With LDA, we obtain for an As_P center (site 3 of 3) in ordered In0.2Al0.8P0.6Sb0.4 (No. 8) (on 1 of 9 sublattice sites) (remark: doubtful: it includes the strain energy of another functional's geometry) a substitution energy E_sub of 0.20 eV. With MACE-MPA-0 (machine-learned potential), we obtain for YVN2 (P63/mmc) a lowest zone-center optical phonon frequency (negative if imaginary) of 59.02 cm-1. With vdW-DF-C09, we obtain for the (100) surface of ReCr2O6 (P42/mnm) (9.0 Å film) a largest on-site spin moment of 2.646 μB. With r2SCAN, we obtain for a V_Sc^{×} center (site 2 of 4) in ordered Sc0.625In0.375N (No. 10) (relative to the pure elements, supercell of 32 atoms) a formation energy E_f of 9.83 eV.